First-principles data

MgY2SiN4 (I-42m) | r2SCAN+D3(BJ)-ATM (remark: without LO-TO splitting) | top optical phonon 754 cm-1
BeHg2ZnTe4 (R3m), +1.2% biaxial strain in the (10-10) plane | DFT (PBEsol) (remark: without LO-TO splitting) | top optical phonon 450 cm-1